Crystal & Symmetry & Functional & Volume per atom [Å³ per atom] \\
\hline
TaV3Co2 & Fmm2 & GGA-PBEsol & 13 \\
Ta4VRe6Si & Amm2 & PET-MAD-S 1.6 (machine-learned potential) & 15 \\